First-principles data

At the SevenNet-l3i5 (machine-learned potential) level, YZr<sub>2</sub>Al (No. 123) shows a G<sub>H</sub> of 24.90 GPa, a VRH Young's modulus of 66.98 GPa, a stiffness matrix element C11 of 102.3 GPa, a stiffness matrix element C12 of 73.06 GPa, a stiffness matrix element C13 of 53.30 GPa and a stiffness matrix element C33 of 91.18 GPa.

At the MACE-MPA-0+D3(BJ) (machine-learned potential) level, BiSb<sub>3</sub>Te<sub>4</sub>S<sub>2</sub> (No. 6) shows a G<sub>H</sub> of 17.99 GPa, a VRH Young's modulus of 45.18 GPa, a maximum zone-centre phonon frequency ω<sub>max</sub> of the modelled cell of 223.9 cm-1, an alloy formation enthalpy from the R-3m parent compounds Bi<sub>2</sub>Te<sub>2</sub>S and Sb<sub>2</sub>Te<sub>2</sub>S of 0.966 meV per atom and a ν<sub>VRH</sub> of 0.256.

According to r²SCAN, LaIrAs<sub>2</sub> (No. 166) has a G<sub>H</sub> of 65.30 GPa, a VRH Young's modulus of 166.4 GPa, a stiffness matrix element C11 of 248.0 GPa, a stiffness matrix element C12 of 84.99 GPa, a stiffness matrix element C13 of 79.01 GPa and a stiffness matrix element C33 of 153.9 GPa.

At the PET-OMAD-S (machine-learned potential) level, ScAgSn<sub>2</sub> (No. 123) shows a G<sub>H</sub> of 27.71 GPa, a VRH Young's modulus of 74.28 GPa, a stiffness matrix element C11 of 103.4 GPa, a stiffness matrix element C12 of 74.28 GPa, a stiffness matrix element C13 of 53.16 GPa and a stiffness matrix element C33 of 130.5 GPa.

According to PET-OMat-S (machine-learned potential), Ta<sub>4</sub>GaGeC<sub>2</sub> (No. 187) has a G<sub>H</sub> of 105.0 GPa, a VRH Young's modulus of 267.3 GPa, a stiffness matrix element C11 of 309.2 GPa, a stiffness matrix element C12 of 120.7 GPa, a stiffness matrix element C13 of 148.5 GPa and a stiffness matrix element C33 of 311.0 GPa.

According to PBEsol, Cs<sub>2</sub>NaTa<sub>3</sub>O<sub>9</sub> (No. 164) has a G<sub>H</sub> of 121.3 GPa, a VRH Young's modulus of 301.7 GPa, a stiffness matrix element C11 of 358.5 GPa, a stiffness matrix element C12 of 110.4 GPa and a stiffness matrix element C13 of 125.3 GPa.

At the PBEsol level, GaAlP<sub>2</sub> (No. 25) shows a G<sub>H</sub> of 49.28 GPa, a VRH Young's modulus of 124.1 GPa, a ν<sub>VRH</sub> of 0.259, a Vickers hardness (empirical model) of 7.442 GPa and a longitudinal sound velocity v<sub>l</sub> (polycrystalline) of 6.832 km/s.

At the PET-MAD-S 1.6 (machine-learned potential) level, TiCu<sub>4</sub>Al (No. 216) shows a G<sub>H</sub> of 60.81 GPa, a VRH Young's modulus of 160.2 GPa, a stiffness matrix element C11 of 202.0 GPa, a stiffness matrix element C12 of 118.2 GPa, a stiffness matrix element C44 of 78.02 GPa and a ν<sub>VRH</sub> of 0.317.

At the SevenNet-0 (machine-learned potential) level, Hf2Ti3VIn2C2 (Fmmm) shows a G<sub>H</sub> of 49.27 GPa, a VRH Young's modulus of 133.6 GPa, a maximum zone-centre phonon frequency ω<sub>max</sub> of the modelled cell of 630.8 cm-1, a ν<sub>VRH</sub> of 0.356, a longitudinal sound velocity v<sub>l</sub> (polycrystalline) of 5.126 km/s and an aggregate shear-wave velocity V<sub>S</sub> of 2.426 km/s.

According to MACE-MPA-0 (machine-learned potential), LaGaOSeS (No. 11) has a G<sub>H</sub> of 26.39 GPa, a VRH Young's modulus of 70.40 GPa, a maximum zone-centre phonon frequency ω<sub>max</sub> of the modelled cell of 638.2 cm-1, an alloy formation enthalpy from the Pbcm parent compounds LaGaOS<sub>2</sub> and LaGaOSe<sub>2</sub> of 9.762 meV per atom, a ν<sub>VRH</sub> of 0.334 and a longitudinal sound velocity v<sub>l</sub> (polycrystalline) of 4.324 km/s.

According to SevenNet-0 (machine-learned potential), Cs2SbO3F (I4mm) has a G<sub>H</sub> of 18.77 GPa, a VRH Young's modulus of 44.55 GPa, a stiffness matrix element C11 of 104.4 GPa, a stiffness matrix element C12 of 24.16 GPa, a stiffness matrix element C13 of 13.78 GPa and a stiffness matrix element C33 of 11.50 GPa.

According to SevenNet-0 (machine-learned potential), Cu<sub>2</sub>ZnIn<sub>2</sub>Se<sub>3</sub>S<sub>2</sub> (No. 8) has a G<sub>H</sub> of 17.74 GPa, a VRH Young's modulus of 47.86 GPa, a maximum zone-centre phonon frequency ω<sub>max</sub> of the modelled cell of 277.1 cm-1, an alloy formation enthalpy from the Cm parent compounds Cu<sub>2</sub>ZnIn<sub>2</sub>S<sub>5</sub> and Cu<sub>2</sub>ZnIn<sub>2</sub>Se<sub>5</sub> of 2.185 meV per atom, a ν<sub>VRH</sub> of 0.349 and a longitudinal sound velocity v<sub>l</sub> (polycrystalline) of 3.873 km/s.

According to rVV10, InAlS<sub>3</sub> (No. 12) has a G<sub>H</sub> of 14.91 GPa, a VRH Young's modulus of 38.67 GPa and a ν<sub>VRH</sub> of 0.297.

According to PET-OMAD-S (machine-learned potential), Cs<sub>3</sub>KH<sub>4</sub> (No. 221) has a G<sub>H</sub> of 7.82 GPa, a VRH Young's modulus of 19.49 GPa, a stiffness matrix element C11 of 28.82 GPa, a stiffness matrix element C12 of 4.81 GPa, a stiffness matrix element C44 of 5.83 GPa and a maximum zone-centre phonon frequency ω<sub>max</sub> of the modelled cell of 641.4 cm-1.

At the SevenNet-l3i5 (machine-learned potential) level, SbTlF6 (R-3) shows a G<sub>H</sub> of 2.58 GPa, a VRH Young's modulus of 6.25 GPa, a stiffness matrix element C11 of 6.63 GPa, a stiffness matrix element C12 of -0.38 GPa, a stiffness matrix element C13 of 3.66 GPa and a stiffness matrix element C33 of 9.94 GPa.

According to PBEsol, Ag2Se (P212121) has a G<sub>H</sub> of 15.54 GPa, a VRH Young's modulus of 43.52 GPa, a ν<sub>VRH</sub> of 0.400, a longitudinal sound velocity v<sub>l</sub> (polycrystalline) of 3.305 km/s, an aggregate shear-wave velocity V<sub>S</sub> of 1.347 km/s and an elastic-constant Debye temperature T<sub>D</sub> of 170.0 K. When it is measured, the Debye temperature is 141 K (298 K).

According to PBEsol, Tl3InP2As2 (C2) has a G<sub>H</sub> of 24.58 GPa, a VRH Young's modulus of 63.76 GPa, a ν<sub>VRH</sub> of 0.297, a longitudinal sound velocity v<sub>l</sub> (polycrystalline) of 3.506 km/s, an aggregate shear-wave velocity V<sub>S</sub> of 1.884 km/s and an elastic-constant Debye temperature T<sub>D</sub> of 205.8 K.

At the PET-OMat-S (machine-learned potential) level, SrCaO4 (C2) shows a G<sub>H</sub> of 37.77 GPa, a VRH Young's modulus of 97.63 GPa, a ν<sub>VRH</sub> of 0.292, a longitudinal sound velocity v<sub>l</sub> (polycrystalline) of 5.905 km/s, an aggregate shear-wave velocity V<sub>S</sub> of 3.198 km/s and an elastic-constant Debye temperature T<sub>D</sub> of 437.1 K.

At the PET-MAD-S 1.6 (machine-learned potential) level, Ga<sub>5</sub>AlP<sub>3</sub>N<sub>3</sub> (No. 156) shows a G<sub>H</sub> of 66.61 GPa, a VRH Young's modulus of 167.8 GPa, a stiffness matrix element C11 of 204.0 GPa, a stiffness matrix element C12 of 62.32 GPa, a stiffness matrix element C13 of 64.65 GPa and a stiffness matrix element C33 of 262.0 GPa.

According to PET-OMAD-S (machine-learned potential), pyrite-type SiO<sub>2</sub> has a G<sub>H</sub> of 221.7 GPa, a VRH Young's modulus of 543.5 GPa, a stiffness matrix element C11 of 646.2 GPa, a stiffness matrix element C12 of 172.6 GPa, a stiffness matrix element C44 of 212.1 GPa and a ν<sub>VRH</sub> of 0.226. Experimentally, SiO2 (amorphous) has a Poisson's ratio of 0.164. Experimentally, SiO2 (amorphous, fused silica) has a shear modulus of 31.2 GPa (listed as c44 of the isotropic solid) and a Young's modulus of 72 GPa (fibre).

According to PET-OMat-S (machine-learned potential), Pt3Pd (Pm-3m) has a G<sub>H</sub> of 41.69 GPa, a VRH Young's modulus of 117.8 GPa, a stiffness matrix element C11 of 251.9 GPa, a stiffness matrix element C12 of 211.1 GPa, a stiffness matrix element C44 of 67.03 GPa and a ν<sub>VRH</sub> of 0.413.

According to PET-OMAD-S (machine-learned potential), AgIn2Au (I4mm) has a G<sub>H</sub> of 12.44 GPa, a VRH Young's modulus of 35.19 GPa, a ν<sub>VRH</sub> of 0.414, a longitudinal sound velocity v<sub>l</sub> (polycrystalline) of 2.839 km/s, an aggregate shear-wave velocity V<sub>S</sub> of 1.088 km/s and an elastic-constant Debye temperature T<sub>D</sub> of 132.9 K.

According to optB88-vdW, CaMg<sub>5</sub>As<sub>4</sub> (No. 164) has a G<sub>H</sub> of 21.70 GPa, a VRH Young's modulus of 57.20 GPa, a stiffness matrix element C11 of 98.86 GPa, a stiffness matrix element C12 of 46.29 GPa and a stiffness matrix element C13 of 24.45 GPa.

According to PET-OMAD-S (machine-learned potential), ZnCN<sub>2</sub> (No. 166) has a G<sub>H</sub> of 28.19 GPa, a VRH Young's modulus of 78.32 GPa, a stiffness matrix element C11 of 149.0 GPa, a stiffness matrix element C12 of 68.32 GPa, a stiffness matrix element C13 of 83.25 GPa and a stiffness matrix element C33 of 390.2 GPa.

According to PET-OMAD-S (machine-learned potential), HfNbCu<sub>2</sub>Si<sub>4</sub> (No. 99) has a G<sub>H</sub> of 86.12 GPa, a VRH Young's modulus of 215.6 GPa, a stiffness matrix element C11 of 233.6 GPa, a stiffness matrix element C12 of 123.3 GPa, a stiffness matrix element C13 of 97.76 GPa and a stiffness matrix element C33 of 205.5 GPa.

According to PET-OMat-S (machine-learned potential), HfTaWMo (No. 35) has a G<sub>H</sub> of 51.68 GPa, a VRH Young's modulus of 142.1 GPa, a ν<sub>VRH</sub> of 0.374, a longitudinal sound velocity v<sub>l</sub> (polycrystalline) of 4.139 km/s, an aggregate shear-wave velocity V<sub>S</sub> of 1.855 km/s and an elastic-constant Debye temperature T<sub>D</sub> of 239.2 K.

At the SevenNet-l3i5 (machine-learned potential) level, Pt5ZnSe (P4/mmm) shows a G<sub>H</sub> of 42.16 GPa, a VRH Young's modulus of 117.3 GPa, a stiffness matrix element C11 of 234.8 GPa, a stiffness matrix element C12 of 158.5 GPa, a stiffness matrix element C13 of 153.1 GPa and a stiffness matrix element C33 of 215.1 GPa.

According to PBEsol, InAlSe2 (C2/c) has a G<sub>H</sub> of 13.33 GPa, a VRH Young's modulus of 33.16 GPa, a ν<sub>VRH</sub> of 0.243, a longitudinal sound velocity v<sub>l</sub> (polycrystalline) of 2.812 km/s, an aggregate shear-wave velocity V<sub>S</sub> of 1.637 km/s and an elastic-constant Debye temperature T<sub>D</sub> of 184.9 K.

At the PET-OMAD-S (machine-learned potential) level, Ba<sub>3</sub>SSe<sub>2</sub> (No. 164) shows a G<sub>H</sub> of 21.58 GPa, a VRH Young's modulus of 54.84 GPa, a stiffness matrix element C11 of 66.85 GPa, a stiffness matrix element C12 of 22.34 GPa, a stiffness matrix element C13 of 30.44 GPa and a stiffness matrix element C33 of 59.12 GPa.

At the PET-OMat-S (machine-learned potential) level, Hf<sub>3</sub>Sn (No. 223) shows a G<sub>H</sub> of 33.04 GPa, a VRH Young's modulus of 89.71 GPa, a stiffness matrix element C11 of 176.7 GPa, a stiffness matrix element C12 of 69.31 GPa, a stiffness matrix element C44 of 23.61 GPa and a ν<sub>VRH</sub> of 0.358.

According to PET-OMAD-S (machine-learned potential), Cd<sub>4</sub>As<sub>3</sub>P<sub>5</sub> (No. 3) has a G<sub>H</sub> of 23.49 GPa, a VRH Young's modulus of 60.29 GPa, a maximum zone-centre phonon frequency ω<sub>max</sub> of the modelled cell of 439.5 cm-1, an alloy formation enthalpy from the I4122 parent compounds CdAs<sub>2</sub> and CdP<sub>2</sub> of 17.03 meV per atom, a ν<sub>VRH</sub> of 0.283 and a longitudinal sound velocity v<sub>l</sub> (polycrystalline) of 3.931 km/s.

According to PET-MAD-S 1.6 (machine-learned potential), In<sub>2</sub>AlP<sub>2</sub>Sb (No. 164) has a G<sub>H</sub> of 25.01 GPa, a VRH Young's modulus of 67.10 GPa, a stiffness matrix element C11 of 117.2 GPa, a stiffness matrix element C12 of 56.70 GPa, a stiffness matrix element C13 of 51.05 GPa and a stiffness matrix element C33 of 90.53 GPa.